Calculated properties

r²SCAN+rVV10 with HSE06 band edges gives R3m InSe(0001) on P-3m1 SrMg2As2(0001) a VBM of the film relative to the substrate of -1.31 eV and a CBM of the film relative to the substrate of -2.05 eV.

r²SCAN+rVV10 predicts that Fm-3m KI(110) on P-4m2 AlInAs2(100) [zincblende (110)] has a W$_{sep}$ of 0.31 J m⁻², a minimum atom–atom distance between film and substrate of 2.84 Å and an interface dipole Δ of -2.06 eV.

a dielectric-dependent hybrid + spin-orbit coupling predicts that the β-Ga$_2$O$_3$/β-Al$_{0.75}$In$_{0.5}$Ga$_{0.75}$O$_3$ heterojunction grown on β-Al$_{0.75}$In$_{0.5}$Ga$_{0.75}$O$_3$(−201) (remark: this method failed a lab check: barrier for holes) has a VBM of the first layer relative to the second layer of -0.195 eV.

r²SCAN+rVV10 with HSE06 band edges predicts that an Ir(111) contact to Ag$_2$BaGeS$_4$(110) (remark: this method failed a lab check: a barrier's change between two metals on one substrate) has an electron Schottky barrier of 0.94 eV and a hole Schottky barrier of 0.68 eV.

r²SCAN+rVV10 predicts that an Ir(001)/MoN(10−10) (δ-MoN type) stack has an equilibrium interfacial distance d$_0$ of 1.66 Å.

r²SCAN with HSE06 band edges gives TiSi on Si(001), with Al segregation (remark: this method failed its lab check) an electron Schottky barrier of 0.54 eV and a hole Schottky barrier of 0.58 eV.

r²SCAN+rVV10 predicts that a Pt(111)/ThO$_2$(110) (fluorite type) stack has an equilibrium interfacial distance d$_0$ of 2.30 Å.

r²SCAN+rVV10 with HSE06 band edges predicts that monolayer SnO on TaN(110) (remark: the sheet didn't stay whole; this method failed a lab check: a barrier's change between two contacts, against spectra) has an electron Schottky barrier of 1.797 eV and a hole Schottky barrier of 2.192 eV.